First-principles data

compound	space group	system	method	result
monoclinic In2GaAlP4	No. 6	-2% [010] uniaxial strain	DFT-r2SCAN	energy relative to the unstrained cell 3.296 meV/atom; uniaxial stress, positive in tension -2.314 GPa
tetragonal MgCdTe2	No. 115	biaxially strained by -1.2% in the (001) plane	DFT-r2SCAN	energy relative to the unstrained cell 1.328 meV/atom; mean in-plane stress, positive in tension -0.488 GPa
tetragonal FrGaO2	No. 122	biaxially strained by -2.4% in the (001) plane	DFT-PBEsol	energy relative to the unstrained cell 5.381 meV/atom; mean in-plane stress, positive in tension -1.951 GPa
delafossite PdCoO2	No. 166	+0.5% [0001] uniaxial strain	PET-OMat-S (machine-learned potential)	energy relative to the unstrained cell 0.365 meV/atom; uniaxial stress, positive in tension 2.247 GPa
trirutile MgTa2O6	-	+3% (001) biaxial strain, out-of-plane dimension fixed	DFT-PBEsol	energy relative to the unstrained cell 24.26 meV/atom; mean in-plane stress, positive in tension 10.57 GPa
hexagonal Cr2AlB	No. 194	+1.6% [11-20] uniaxial strain	SevenNet-0 (machine-learned potential)	energy relative to the unstrained cell 0.985 meV/atom; uniaxial stress, positive in tension 1.762 GPa
rhombohedral MgCdZn2S4	No. 160	-3.6% [11-20] uniaxial strain	DFT-r2SCAN	energy relative to the unstrained cell 6.504 meV/atom; uniaxial stress, positive in tension -2.699 GPa
diamond (C)	-	-1.5% [110] uniaxial strain	DFT-PBEsol	energy relative to the unstrained cell 5.611 meV/atom; uniaxial stress, positive in tension -18.31 GPa